First-principles data

According to r²SCAN, cubic Ir (Fm-3m) (in shear on (110) along [001], other stresses relaxed) has a bond length d of the most stretched Ir–Ir pair at a shear strain of 0% of 2.718 angstrom, a bond length d of the most stretched Ir–Ir pair at a shear strain of 1.4% of 2.731 angstrom, a bond length d of the most stretched Ir–Ir pair at a shear strain of 3.5% of 2.753 angstrom, a bond length d of the most stretched Ir–Ir pair at a shear strain of 7% of 2.791 angstrom and a bond length d of the most stretched Ir–Ir pair at a shear strain of 10.5% of 2.833 angstrom.